Calculated properties

Formula, Symmetry, Case, Theory, Remark, Result
AlF₃ in the amorphous phase, -, "ligand transfer F* + Sn(acac)2 → acac* + SnF(acac), which hands acac to a top Al atom (originally bonded to 5 F), periodic surface cell, 1.39 nm² in area", r2SCAN+rVV10, one site of one small amorphous model, ΔZPE_ads (before reaction) 0.01 eV; ΔZPE of reaction (separated reactants → separated products) -0.01 eV
product complex of the vapor-phase ligand redistribution Al(CH₃)₂Cl + TiCl₄ → Al(CH₃)Cl₂ + Ti(CH₃)Cl₃, -, calculated as a singlet, PBE0-D3(BJ)//ωB97X-D3(BJ), not checked against measurements, enthalpy relative to the separated reactants at 298 K -68.0 kJ mol⁻¹
"Ta/Ir(100), single adatom at a close-packed step", -, -, transition-state theory on PBEsol with r2SCAN+rVV10's prefactor, "the same calculation in r2SCAN+rVV10 missed its lab check on barriers; the prefactor is assumed, and may be tenfold off", "exchange-mediated step-descent rate per path, 25 °C 6.8e-12 s⁻¹; exchange-mediated step-descent rate per path, 100 °C 3.6e-07 s⁻¹; exchange-mediated step-descent rate per path, 250 °C 0.089 s⁻¹; exchange-mediated step-descent rate per path, 400 °C 87 s⁻¹"
one He atom on unsupported pristine monolayer MoSe₂ in the 1H phase, -, at the in-pore minimum, RPBE-D3(0) on r2SCAN+rVV10 geometries, -, "μ_anti,max (PAW sphere) 0.65 μ_B; maximum atomic magnetic moment, absolute value integrated over the PAW sphere 0.65 μ_B"
GaS monolayer on a polar CuInP₂S₆ monolayer, -, "√3×√3 on 1×1, 30° twist, polar layer lattice-matched by strain, its polarization P directed away from GaS, contact at its Cu-free surface", optB86b-vdW, not checked against measurements; this method probably binds layers somewhat too strongly, interlayer adhesion energy 19.04 meV/Å^2
Ga vacancy near the pseudomorphic In₀.₅Ga₀.₅As/InP(001) interface, -, "8.1 Å into the In0.5Ga0.5As from interface 1, at a site bonded to 4 As, Fermi level at the VBM of In0.5Ga0.5As, against α-Ga", HISS, one site in one model; the defect moves or rebonds away from this site; not converged with the cell's size; a hybrid's energy for a metal is a doubtful reference; not checked against measurements, defect formation energy E_f for q = +1 2.98 eV
"Mo(110), with half a layer of O in threefold hollows (2×1)", -, "O atom (in C12H10Co2O6; bonded to C; one of 5 alike) of reacted dicobalt hexacarbonyl tert-butylacetylene (rearranged), coverage 0.55 per nm²", RPBE ΔSCF on r2SCAN+rVV10 geometries, "its lab check passed, but had no case like this; other products may be lower", "O 1s binding energy (referenced to the Fermi level, calibrated to one measured line) 532.40 eV"
"lone Bi ad-atom directly on GaN(101̄0), with no layer in between", -, -, transition-state theory on HSE06//r2SCAN+rVV10 with r2SCAN+rVV10's prefactor, the same calculation in r2SCAN+rVV10 missed its lab check on barriers; assumes that the spin changes freely along the path, hopping rate per path in the easiest direction at 25 °C 0.0034 s⁻¹; hopping rate per path in the easiest direction at 100 °C 3.1 s⁻¹; hopping rate per path in the easiest direction at 250 °C 7300 s⁻¹; hopping rate per path in the easiest direction at 400 °C 540000 s⁻¹
indium interstitial in amorphous LaAlO₃, -, "charge state q = +3, electron chemical potential at midgap, average over the cells' most stable sites", DD-PBE0 on r2SCAN geometries, not checked against measurements; a learned potential made the glass, dissolution energy with respect to a free In atom -1.96 eV
3C-GaP, -, "W-for-Ga substitution (W_Ga), charge -1, atom: P with 1 W at 2.33 Å and 3 Ga at 2.36 Å, 2.3 Å from the defect", HSE06 ΔSCF on r2SCAN geometries, "such values missed their lab check, which had only other elements; one k-point can split like atoms by about 0.3 eV", P 2p binding energy shift with respect to the pristine bulk -0.54 eV
cubic Sc2O3, Ia-3, "Al on Sc's site next to a vacancy of O, in its lowest form at each charge", r²SCAN, not checked against measurements, "V_rel (q = +2, E_F = VBM) -5.0 Å3; relaxation volume in charge state +2 with the Fermi level at the conduction band minimum -2.3 Å3; biaxial strain coefficient of the defect formation energy ((001) plane, tensile positive), lowest value over all orientations, charge state +2, Fermi energy at the valence-band edge 50 meV/%; maximum dE_f/dε over defect orientations for biaxial tensile strain in the (001) plane, q = +2, E_F at the VBM 72 meV/%; strain sensitivity of the defect formation energy under [110] uniaxial tensile stress, signed minimum over orientations (q = +2, Fermi level at VBM) -26 meV/%; upper limit over orientations of the formation energy vs. tensile strain slope, uniaxial stress along [110], charge +2, Fermi energy at the valence band edge 76 meV/%"
4H-SiC, -, "defect pair of a Be-for-Si substitution and a Mg-for-Si substitution (Be_Si–Mg_Si), Si_k–Si_k site pair, M(q = -2) = 0 μ_B, M(q = -3) = 1 μ_B, with the q = -3 state metastable", HSE, the spin is unsure; the pair isn't bound at some charges; such values missed their lab check, "reorganisation energy λ for q = -2, starting at the q = -3 equilibrium geometry 0.39 eV; Huang–Rhys factor in charge state -2, starting from the geometry of charge state -3 8.9; effective mode energy in charge state -2, one-dimensional -2/-3 configuration coordinate 37 meV; reorganisation energy λ for q = -3, starting at the q = -2 equilibrium geometry 0.63 eV; Huang–Rhys factor in charge state -3, starting from the geometry of charge state -2 11; effective mode energy in charge state -3, one-dimensional -2/-3 configuration coordinate 53 meV"